DFT results

Y4ZnAl3 (P4/mmm)
functional: r2SCAN
intrinsic resistivity at 300 K: 23.4 micro-ohm cm

Cu, +1% isotropic strain within the (110) plane
functional: r2SCAN
intrinsic resistivity at 300 K: 1.7 micro-ohm cm
observed: unstrained Cu (fcc, Fm-3m): resistivity 1.7 μΩ cm (298 K)